Computed values

Within rVV10, TiCr2S6 (C2/m) is found to have a V/N of 18 A^3/atom.

A Pt-for-Zr substitution (3-fold site) in hexagonal ZrO (16.7% Pt doping) was studied in TASK, where its DOS near EF (about ±0.4 eV) equals 0.247 states/eV per atom.

A (001) surface slab of Au2Al (thickness ≈ 11 Å) was studied in r²SCAN, where its work function φ equals 4.5 eV.

Sc2Hf2Ir3 (C2/m) was studied in r²SCAN (remark: doubtful: a label or description may not fit the structure that was computed), where its a equals 7.848 Å.

Within r2SCAN-L, a Sn-for-Ga substitution (site 1 of 2) in BaGa2O4 (Cc) (1 out of 8) (remark: doubtful: it includes the strain energy of another functional's geometry) is found to have a substitutional energy of 1.8 eV.

Within LAK, Sn3PtS8 (R-3m) is found to have a calculated min. direct gap of 1.879 eV.

ordered MoAs1.5P0.5 (P1) was studied in PBEsol, where its DOS near EF (about ±0.4 eV) equals 0.240 states/eV per atom and its mixing energy relative to MoP2 and MoAs2 in the Cmc21 structure equals 18.59 meV per atom.

Within PET-OMat-S (machine-learned potential), Hf4Pt4AlInSb2 (I-4) is found to have a heat of formation of -0.9 eV per atom.

The (100) surface of ScZr2Au6 (C2/m) (4.3 Å film) was studied in HSE12s, where its calculated bandgap equals 0.0 eV.

Sr4SiGeO8 (Cmmm) was studied in rSCAN, where its heat of formation equals -2.9 eV per atom.

Within MACE-MPA-0 (machine-learned potential), Ir9FeSn8 (Cm) (far pair) is found to have an energy change ΔE on forming the pair from isolated defects of 0.014 eV.

the (10-10) MgLaCu2 surface (P63/mmc) (11.9 Å thick layer) was studied in HSE03, where its calculated bandgap equals 0.0 eV.

A Co-for-In substitution (next to 1 Ga and 3 S) in InGaSSe (R3m) (25% Co doping) was studied in PBEsol+DMFT, where its max. long-lived d moment (PM state) equals 0.736 μ_B and its largest instantaneous d-shell magnetic moment equals 1.627 μ_B.

Within r2SCAN+SOC, a neutral S-site vacancy in braggite PdPt3S4 (supercell of 32 atoms) is found to have a calculated largest eigenvalue gap in the neighborhood of the Fermi level of 0.221 eV and a calculated gap between the highest occupied and lowest unoccupied levels of 0.221 eV.

The (11-20) surface of TaNbW4 (P-3m1) (9.0 Å film) was studied in r2SCAN+SOC, where its DOS near EF (about ±0.2 eV) equals 0.654 states/eV per atom.

An Ag-for-Cu substitution (site 1 of 3) in Zr2NiCu3Si4 (P-4m2) (1 out of 12) was studied in SOGGA (remark: doubtful: it includes the strain energy of another functional's geometry), where its substitutional energy equals 1.2 eV.

Hf3N (P6322) was studied in LDA+SOC (remark: doubtful: the average over energy may be far from the value at the Fermi level itself, and can even change the other way), where its DOS near EF (about ±0.4 eV) equals 0.577 states/eV per atom.

Within LDA, Hg substituting for Al (site 2 of 2) in Ga2AlN3 (Pm) (1 in 8) (remark: doubtful: it includes the strain energy of another functional's geometry) is found to have a substitutional energy of 6.6 eV.

Within HSE06, a Hf-for-Ta substitution (next to 4 Mo and 4 W) in ordered TaW0.75Mo0.25 (Pmmm) (1 out of 16) is found to have a substitutional energy of 0.9 eV.

Ce4CuPt3In2 (Amm2) was studied in PET-OMat-S (machine-learned potential), where its V/N equals 23 A^3/atom.

Within r²SCAN, Pt2CuAl (Pmmm) is found to have a compression modulus of 216 GPa.

Within r2SCAN-L, TaSnS3Se (P3m1) is found to have a DOS near EF (about ±0.4 eV) of 0.300 states/eV per atom.

Within PBEsol, the (001) Pd8GaGe2 surface (Immm) (17.4 Å thick layer) is found to have a DOS near EF (about ±0.2 eV) of 0.379 states/eV per atom.

A Nb-for-Te substitution in Li2SiTeO6 (R3) (1 out of 7) was studied in r²SCAN, where its M_tot per cell equals 1 μ_B and its maximum site-projected spin moment equals 0.143 μ_B.

GeHfO3 (R3m) was studied in PBEsol (remark: without LO-TO splitting), where its maximum zone-center phonon frequency (no LO-TO splitting) equals 648 1/cm.

Within r²SCAN, neutral antisite Ni on the In sublattice in NiAgIn4 (P4/mmm) (supercell of 24 atoms) is found to have a DOS near EF (about ±0.4 eV) of 0.463 states/eV per atom.

A (100) surface slab of Au3Ag8 (≈9-Å-thick layer, film plane {510} in the underlying cubic frame, outermost Ag exchanged for Cu) was studied in PBEsol, where its work function φ equals 4.5 eV.

the (001) Hf2CrN3 surface (Immm) (9.2 Å thick layer) was studied in r²SCAN, where its avg. NN distance rNN equals 2.141 Å, its geometric slab thickness excluding atomic radii equals 7.763 Å and its minimum nearest-neighbour distance equals 2.032 Å.

Within HSE06, neutral antisite Si on the Ge sublattice (site 5 of 7) in ordered Ge0.875Si0.125 (P21/m) (supercell of 64 atoms) is found to have a calculated largest eigenvalue gap in the neighborhood of the Fermi level of 0.564 eV and a calculated gap between the highest occupied and lowest unoccupied levels of 0.564 eV.

A neutral Zr-site vacancy in HfZr2Zn3 (P4/mmm) (supercell of 24 atoms) was studied in PBEsol, where its DOS near EF (about ±0.4 eV) equals 0.774 states/eV per atom.

TiV2WN2 (Imm2) was studied in v2-sregTM, where its DOS near EF (about ±0.2 eV) equals 0.762 states/eV per atom.

Sr2FeNiO6 (Fm-3m) was studied in PBEsol, where its DOS near EF (about ±0.4 eV) equals 0.566 states/eV per atom and its maximum site-projected spin moment equals 2.468 μ_B.